Computed values

Compound & System & Functional & Remark & Result \\
\hline
rutile titania & V$_{O}$-Ga$_{Ti}$ pair, charge +2, spin 1/2, about C1 symmetry, nucleus: Ti with 6 O at 1.90 to 2.01 Å, 4.44 Å from the atom with the most spin & DD-PBE0 on HSE06 geometries & - & isotropic ⁴⁷Ti hyperfine coupling a -0.75 MHz; axial ⁴⁷Ti hyperfine coupling b (A∥ = a + 2b) -0.17 MHz; quadrupole coupling eQVzz/h of ⁴⁷Ti -14.9 MHz; net spin on the atom (in its Voronoi cell) 0.001 electrons \\
monoclinic zirconium oxide & Ti$_{Zr}$-F$_{O}$ pair, charge -1, spin 1, on the O site with 3 Zr at a mean 2.09 Å, about C1 symmetry, nucleus: Ti with 6 O at 2.14 to 2.29 Å and 1 F at 2.20 Å, part of the defect and with the most spin & DFT-HSE06 & transition-metal guests' couplings missed their lab check; much of the isotropic part may be the PAW potential's error; the orbital term is left out, and may be large & isotropic ⁴⁷Ti hyperfine coupling a 40.6 MHz \\